According to PBEsol, C-doped Σ3 (112)[1-10] symmetric tilt grain boundary in bcc W (areal solute density 1/0.74 nm⁻²) (remark: the same calculation in r2SCAN missed its lab check) has a minimum segregation energy over all sites, relative to an interstitial site in bulk W (negative if bound) of -1.67 eV.